Calculated properties

Compound & Case & Method & Remark & ⁹¹Zr dipolar hyperfine term T (A∥ = a_iso + 2T) [MHz] \\
\hline
monoclinic ZrO2 & F-F pair (F_O–F_i), charge -1, spin 1/2, on the O site with 3 Zr at a mean 2.09 Å, about C1 symmetry, nucleus: Zr with 7 O at 2.07 to 2.32 Å, 3.37 Å from the atom with the most spin & r²SCAN on HSE06 geometries & hardly checked against measurements for such a metal; the orbital term is left out, and may be large; the isotropic part lacks core polarization; in a test radical the isotropic part was over 25% off the all-electron value & 2.49 \\